Simulation summary

When the Cl_S defect in CaCu2GeS4 [I-42m] (1 in every 16 substituted) is calculated with r2SCAN+D3(BJ)-ATM (remark: doubtful: it includes the strain energy of another functional's geometry), the substitution energy E_sub is 0.57 eV.